DFT results

HSEsol predicts that Ge5SSeTe3 (space group Cm) has a calculated minimum vertical band gap of 0.949 eV.
PBE gives LiFePO4 (space group R-3) (+1.5% biaxial strain in the (0001) plane) (remark: not the ground state) a unit cell dimension a of 4.994 angstrom, a lattice parameter c of 23.36 angstrom, a volumetric mass density of 3.115 g/cm3, a ⟨d_NN⟩ of 1.672 angstrom, a minimum distance from Li to its nearest neighbors of 1.823 angstrom and a longest Li bond length in the first coordination shell of 1.823 angstrom. Measurements on unstrained LiFePO4 (olivine, Pnma) find a density of 3.6 g/cm³ (theoretical (X-ray) density).
PET-OMAD-S (machine-learned potential) predicts that SnGe2C (space group P-6m2) has a softest optical mode frequency at q = 0 (negative if unstable) of 49.07 cm^-1.
GFN1-xTB (tight binding) gives GeSi5C6 (space group P3m1) (2 GPa) a directionally averaged hole effective mass (harmonic mean) of 1.052 mₑ.
PBEsol predicts that Li2TaSbO6 (space group R-3) has a volume of 10.6 A^3/atom.
HSE06 predicts that Ba2ZrTiO6 (space group Fm-3m) (10 GPa) has a calculated minimum vertical band gap of 3.881 eV.
PBEsol predicts that Ba2Ag2PAs (space group P-6m2) has a unit cell dimension a of 4.499 angstrom, a volumetric mass density of 6.378 g/cm3 and a ⟨d_NN⟩ of 2.862 angstrom.
WC gives InGa3Al2N6 (space group Cm) (remark: doubtful: it includes the strain energy of another functional's geometry) a formation energy per atom of -0.75 eV/atom.